Task: estimate the r²SCAN-D4//ωB97X-D3(BJ) result for gaseous BMe2(SiCl3) (name: dimethyl(trichlorosilyl)borane) (remark: not checked against measurements).
Answer: vertical IE 9.58 eV, adiabatic IE 8.82 eV, EA_vert 0.54 eV, adiabatic electron affinity (AEA) 1.19 eV and anion vertical electron detachment energy (VEDE) 1.70 eV